First-principles data

According to DD-PBE0 on HSE06 geometries, a substitutional nickel impurity (Ni_Si) in Si (charge -2, spin 1, about C3v symmetry, nucleus: Si with 1 Ni at 2.26 Å and 3 Si at 2.33 to 2.34 Å, 2.26 Å from the atom with the most spin) (remark: rough, as it's sensitive to the k-mesh; the isotropic part lacks core polarization) has an A_iso(²⁹Si) of 11.9 MHz and a silicon-29 dipolar hyperfine coupling constant (A∥ − A_iso)/2 of -0.36 MHz.